Computed values

formula  case  method  remark  core-level C 1s binding-energy shift (relative to C bonded to H, 2 C and Zr in gaseous ZrCp(NMe2)3) [eV]
α-cristobalite SiO2(101) slab with single (Q3) silanols at a coverage of 4.9 nm⁻²  C atom (in C9H17N2O3Zr; bonded to H, 2 C and Zr; one of 5 alike) of the adsorbed product of the step O-Zr(C5H5)(NMe2)2* + O3 → O-Zr(C5H5)(NMe2)(NMeCH2-OOOH)* (earlier: ZrCp(NMe2)3 binds at O-H and loses NMe2 as HNMe2), adsorption density 0.61 nm⁻²  PBEsol ΔSCF on r2SCAN+rVV10 geometries  not checked against measurements; the product may have lower forms  0.61